Al5Pt4Ir9Zr2 (P4/mmm, #123)
functional: r²SCAN
volume: 14.6 Å³/atom

Ru3LuC (Pm-3m, #221)
functional: r²SCAN
volume: 13.8 Å³/atom

CuTl2PS4 (C222, #21)
functional: rev-vdW-DF2
volume: 21.8 Å³/atom

hexagonal LaCl3
functional: r²SCAN
volume: 27.0 Å³/atom

Al2CuNi (Fm-3m, #225)
functional: r²SCAN
volume: 12.2 Å³/atom

Zn4Mg3Ge4TeO18 (P3, #143)
functional: r²SCAN
volume: 10.1 Å³/atom

ThCe2Na3 (P-3m1, #164)
functional: r²SCAN
volume: 34.4 Å³/atom

Ga8CoHf2 (P4/mmm, #123)
functional: r²SCAN
volume: 16.1 Å³/atom